Simulation summary

| Crystal | Symmetry | Theory | Result |
|---|---|---|---|
| Sc3AlSi2 | Immm, no. 71 | r²SCAN | E_form -0.74 eV per atom |
| ScZrV2Bi2 | I4mm | HSE12s | volume 20.3 A^3/atom |